DFT results

We ran r2SCAN-D4//ωB97X-D3(BJ) on dissociative ionization of gaseous Cu(NH₂)₂ to Cu(NH₂)⁺ + NH₂ + 2e⁻ by electron impact (remark: not checked against measurements; the double hybrid and the other functionals disagree) and found that its 0 K thermochemical threshold energy is 11.03 eV.

We ran detailed balance with unit sticking on rev-vdW-DF2 on AlCl3 adsorbed on Al-terminated γ-TiAl(110) (remark: this method missed its lab check on binding energies) and found that its common logarithm of the desorption rate coefficient k_des in s⁻¹ at 200 °C is -4.1, its common logarithm of the desorption rate coefficient k_des in s⁻¹ at 300 °C is -0.6 and its common logarithm of the desorption rate coefficient k_des in s⁻¹ at 400 °C is 1.9.

We ran rev-vdW-DF2//PBE0-D3(BJ) on the gas-phase reaction Al(C2H5)I2 → AlHI2 + C2H4 (remark: the same calculation in ωB97M-V missed its lab check) and found that its 298 K enthalpy of reaction is 124.1 kJ/mol.

When an O atom (bonded to 4 In; 2.63 Å from the defect) at an O vacancy (charge +2; the missing O was bonded to 2 In and 2 Ga; nearest metals In at 2.2 Å, Ga at 2.4 Å, In at 2.5 Å, Ga at 2.6 Å and Ga at 3.4 Å) in amorphous indium-gallium oxide (3:1 In:Ga) is calculated with r2SCAN (remark: such values missed their lab check; a learned potential made the glass; includes a lasting rearrangement of the glass), the C_Q(¹⁷O) is -1.47 MHz and the quadrupolar asymmetry parameter ηQ is 0.69.

We ran ωB97M-V//r2SCAN+rVV10 with a CCSD(T) cluster correction on the reaction O-H* + SiMe3(OMe) → O-SiMe2(OMe)* + CH4 (first ligand exchange) on amorphous SiO2 with 4.1 OH per nm² (1.45 nm² cell) (remark: not checked against measurements; one patch of a glass that a learned potential made; the reference surface relaxed to a lower form) and found that its precursor-state adsorption energy before reaction (negative = bound) is -1.05 eV, its energy of reaction between isolated reactants and isolated products is -1.68 eV, its energy of reaction from isolated reactants to adsorbed products, before any product desorbs is -1.96 eV and its desorption energy E_des (gaseous product) is 0.28 eV.

When cyclo-CH(CH₂CH₃)CH₂CH₂CH₂CH₂_ads at the Ru(101̄5) surface is calculated with rev-vdW-DF2 (remark: this method missed its lab check on binding energies), the adsorption free energy in the harmonic approximation at 200 °C and 10 Pa is 0.18 eV, the adsorption free energy in the harmonic approximation at 300 °C and 10 Pa is 0.45 eV and the adsorption free energy in the harmonic approximation at 400 °C and 10 Pa is 0.71 eV.

We ran rev-vdW-DF2 on Rh(Me-amd) adsorbed on Rh(111) (Me-amd: N,N'-dimethylacetamidinate) (remark: this method missed its lab check) and found that its formation energy taking Rh(s), CH₄(g), NH₃(g) and H₂(g) as the reference states is 4.47 eV.

When the gas-phase ion-pair formation e⁻ + MgHEt → MgEt⁺ + H⁻ + e⁻ is calculated with B2GP-PLYP-D3(BJ)//ωB97X-D3(BJ) (remark: not checked against measurements), the 0 K thermochemical threshold energy is 8.70 eV.